Calculated properties

Ge(110) surface with each topmost Ge atom bonded to one H atom, etch step (*Ge)(*GeH)2GeH + NH3(g) → (*Ge)(*GeH)GeH(NH2) + *GeH2 (NH3 breaking the Ge-Ge chain bond), 1.36 nm² slab model
functional: r²SCAN+rVV10
change in outward dipole moment per cell from the initial surface to the transition state: 0.21 e Å
transition-state Hirshfeld charge of the reacting nitrogen atom: -0.21 e
transition-state Hirshfeld charge of the reacting hydrogen atom: 0.00 e
change in outward dipole moment per cell from the initial surface to the adsorbed products: -0.07 e Å

the gas-phase addition VOCl3 + BH3 → VH(BH2O)Cl3
functional: ωB97M-V//ωB97X-D3(BJ)
remark: not checked against measurements; one step's saddle wasn't found in DFT
enthalpy of the singlet transition state for step 2 of 2 relative to the separated reactants at 298 K: -5.6 kJ/mol

Mo(CO)5 on (110)-oriented tetragonal MoSi2 with a mixed Mo/Si terminating layer
functional: rev-vdW-DF2
remark: a pose with a barely broken bond is lower; some starts fell apart, so it may be short-lived
Bader charge on the adsorbate (net): -2.04 e
Δφ on adsorption at 1.61 nm² per adsorbate: 0.70 eV
highest harmonic vibrational frequency of the adsorbate: 2004 cm⁻¹

otherwise clean Si(001)-2×1, with its top layer of Ge, reaction Cl* + H* → HCl(g) (recombinative desorption) at neighbouring atoms of two dimers in one row (Ge-Cl and Ge-H), 2.36 nm² cell
functional: transition-state theory on r²SCAN+rVV10
remark: this method missed its lab check on barriers; the products lie above the transition state
log₁₀ of the first-order rate constant for barrier crossing at 400 °C, in s⁻¹: 3.3
log₁₀ of the first-order rate constant for barrier crossing at 600 °C, in s⁻¹: 5.5
log₁₀ of the first-order rate constant for barrier crossing at 800 °C, in s⁻¹: 6.9
log₁₀ of the first-order rate constant for barrier crossing at 1000 °C, in s⁻¹: 7.9

the gas-phase dissociative electron attachment e⁻ + HfCl3(OMe) → HfCl3 + OCH3⁻
functional: r²SCAN-D4//ωB97X-D3(BJ)
remark: not checked against measurements
thermochemical reaction threshold ΔE(0 K): 3.80 eV

first transition state in the aqueous oxidation of the Si-Ge bond of SiH(GeH3)(SiH3)-GeH3 (a cluster model of SiGe) by HO2⁻, 3 further explicit waters, etchant at 1 mol/L, multistep oxidation; at this point: Si-O forms
functional: ωB97M-V/SMD//B3LYP-D4
WBI of the Si–Ge bond to the leaving group: 0.97
IAO partial charge of the central Si: 0.21 e
IAO charge on the leaving Ge: 0.23 e
Wiberg bond order of the Si–O bond being formed: 0.18

transition state of the gas-phase reaction Ru(C2H5)Cp(CO)2 + SiH(NH2)3 → RuH(C2H5)(CO)2 + Si(NH2)3(cyclo[CHCHCHCHCH]), singlet path; second reactant: a molecular model of a hydride on nitride; surface modeled: silicon nitride
functional: ωB97X-D3(BJ)
remark: another of the model's groups binds in the highest saddle, which may lie too low
breaking ruthenium–carbon bond distance: 2.35 Å
Mayer bond order (MBO) of the Ru–C bond being broken: 0.27
breaking silicon–hydrogen bond distance: 1.71 Å
Mayer bond order (MBO) of the Si–H bond being broken: 0.48
r(Ru–H) for the bond being formed: 1.74 Å
Mayer bond order of the forming Ru-H bond: 0.43

gas-phase dissociative electron attachment e⁻ + BMe2(NMe2) → BMe2 + NMe2⁻
functional: CCSD(T)//ωB97X-D3(BJ)
remark: not checked against measurements
thermochemical reaction threshold ΔE(0 K): 4.82 eV

the gas-phase dissociative ionization e⁻ + SiH2(NH2) → SiH(NH2)⁺ + H + 2 e⁻
functional: CCSD(T)//ωB97X-D3(BJ)
remark: not checked against measurements
thermochemical reaction threshold ΔE(0 K): 10.64 eV

the gas-phase dissociative electron attachment e⁻ + CaH2 → CaH⁻ + H
functional: PBE0-D3(BJ)//ωB97X-D3(BJ)
remark: not checked against measurements
thermochemical reaction threshold ΔE(0 K): 1.56 eV

amorphous HfO2 with 6.7 OH/nm², inhibitor layer of phenylphosphonic acid (bound by PhPO3H2 + OH* → PC6H5O3* + H* + H2O), supercell area 1.19 nm², surface density 0.8 molecules per nm²
functional: r²SCAN+rVV10
remark: one patch of a glass that a learned potential made; the first product reacted further
fractional surface coverage by the molecules' van der Waals spheres: 0.29
diameter of the largest opening between the molecules: 7.6 Å
average height of each molecule's highest atom above the surface: 4.4 Å

the third intermediate in the aqueous cleavage of the Si-O bond of Si(OSiH3)F2-OSiH3 (a cluster model of SiO2) by NH2OH (by its O), 3 further explicit waters, etchant at 1 mol/L, associative path; at this point: adduct
functional: ωB97M-V/SMD//B3LYP-D4
WBI of the Si–O bond to the leaving group: 0.56
IAO partial charge of the central Si: 1.89 e
IAO charge on the leaving O: -1.02 e

isolated neutral K–Y diatomic system, positive sign corresponds to δ+ on Y, lowest electronic state obtained
functional: scalar-relativistic r²SCAN
μ at 2 Å separation: -2.93 D
μ at 2.2 Å separation: -3.57 D
μ at 2.4 Å separation: -4.24 D
μ at 2.6 Å separation: -4.72 D
μ at 2.8 Å separation: -5.06 D
μ at 3 Å separation: -5.38 D

tetragonal (P42/nmc) HfO2 co-doped with Y on 3.12% and Gd on 3.12% of the cation sites, with compensating vacancies on 1.56% of the O sites, σ = 0, single SQS configuration, Hf30YGdO63
functional: r²SCAN+rVV10
theoretical density: 10.343 g/cm³
effective phonon frequency of the polar modes: 162 cm⁻¹

gaseous Sn3(Me)6S3, from the crystal with space group P21/c, 8 formula units per primitive cell
functional: rev-vdW-DF2
permanent electric dipole moment (μ): 1.54 D
mean Sn–S bond distance: 2.438 Å
mean Sn–C bond distance: 2.159 Å

amorphous SiO2 (OH/Si = 1/6, modeled as Si36O75H6), reaction Si-OH + H2O → Si-OH + H2O of one molecule with one Si-OH bond, scission of one typical 1.62 Å bond, first shell of attacked Si: 4 O, of departing O: 1 H + 1 Si, O-centered angle involving this bond 118°
functional: transition-state theory on r²SCAN+rVV10
remark: not checked against measurements; the glass is a bond-switching model; the highest of 2 saddles; no tunnelling or back reaction
log₁₀ A (pre-exponential factor A in s⁻¹, with zero-point correction, 25 °C): 14.0
log₁₀ k (k in s⁻¹, from the reactant complex, 400 °C): 2.1
log10 per-bond rate (s⁻¹, equilibrated with 1 bar of gas, 400 °C): -2.4
log₁₀ A (pre-exponential factor A in s⁻¹, with zero-point correction, 400 °C): 13.1
log₁₀ k (k in s⁻¹, from the reactant complex, 900 °C): 6.5
log10 per-bond rate (s⁻¹, equilibrated with 1 bar of gas, 900 °C): 0.6

clean Ir(111) surface, surface Ir atom (bonded to 9 Ir, and to O of the adsorbate; 0.1 Å above the adsorbate-free surface's top heavy atom) beside reacted HCHO (split into CHO (on Ir) and H (on Ir)), adsorption density 0.98 nm⁻²
functional: r²SCAN+rVV10
remark: other products may be lower
Ir-Ir bond length (min): 2.68 Å
maximum Ir–Ir bond length: 2.78 Å
iridium–oxygen bond distance to the adsorbate: 2.14 Å

α-quartz silicon dioxide, complex of tin on the silicon site and interstitial fluorine, in the q = -1 charge state
functional: DFT (r2SCAN)
remark: such values missed their lab check
defect-induced change in the 1s binding energy of one oxygen atom 3.7 Å from the center of the defect (initial-state model, relative to the perfect crystal): -0.81 eV
defect-induced change in the 2p binding energy of one silicon atom 4.1 Å from the center of the defect (initial-state model, relative to the perfect crystal): -1.13 eV

perovskite SrTiO3:Ba (3 Ba_Sr per 4 f.u.), lowest arrangement found, (001) film at +3% biaxial strain, space group Pmm2, pseudocubic axes a ≤ b
functional: DFT (LDA)
remark: not checked against measurements; for one orientation of the dopants; omits the quantum motion that keeps real SrTiO3 non-polar; includes local shifts around the defects
average polar displacement of Ti along a: 0.154 Å
polar displacement parallel to b averaged over titanium sites: 0.154 Å
avg. Ti polar shift ∥ c: 0.000 Å

aqueous-phase [Ru(H2PO4)(H2O)5]+, octahedral, singlet, ligand bound by 1 phosphoryl O, protonated at phosphoryl O ×2; ligand, in any protonation state: phosphate
functional: ωB97M-V/SMD//B3LYP-D4 with no outer waters
highest occupied orbital eigenvalue εH: -8.084 eV
E(LUMO) (may correspond to a diffuse state): 0.448 eV
solvation free energy (continuum model): -376.9 kJ/mol
electric dipole moment μ (centre-of-mass origin): 12.43 D

low-density a-InGaZnO4 model with ρ = 5.53 g·cm⁻³, Ga atom (with a share of the trapped electrons; neighbours O at 1.87, 1.91, 2.09 and 2.10 Å; nearest metal Zn at 2.50 Å; 1.81 Å from the defect) at an O vacancy (charge 0; the missing O was bonded to 1 Ga and 3 Zn; nearest metals Zn at 1.7 Å, Ga at 1.8 Å, Zn at 2.2 Å, Zn at 3.3 Å and Zn at 3.5 Å)
functional: HSE06 ΔSCF on r²SCAN geometries
remark: not checked against measurements; a learned potential made the glass
Ga 2p binding energy relative to the average for gallium in the defect-free film: -0.78 eV

ZB gallium(III) arsenide, germanium on the arsenic site
functional: DD-RSH-CAM
remark: a further charge may be stable; this method missed its lab check
maximum stable charge state, q_max: 0.00 e
lowest stable charge state: -1 e

CH3CH(CH3)OH adsorbed on Mo(110)
functional: r²SCAN+rVV10//rev-vdW-DF2
remark: the same calculation in rev-vdW-DF2 missed its lab check on binding energies
adsorption free energy in the harmonic approximation at 200 °C and 10 Pa: 0.07 eV
adsorption free energy in the harmonic approximation at 300 °C and 10 Pa: 0.32 eV
adsorption free energy in the harmonic approximation at 400 °C and 10 Pa: 0.57 eV

gaseous La(NH2)3
functional: PBE0-D3(BJ)
permanent electric dipole moment: 0.06 D
energy of the highest-lying occupied molecular orbital: -6.14 eV
calculated E_LUMO − E_HOMO: 5.07 eV
zero-point correction: 186.2 kJ/mol
standard molar entropy S°_m(298 K): 363 J/(mol K)
harmonic wavenumber of the most intense infrared absorption: 486 cm⁻¹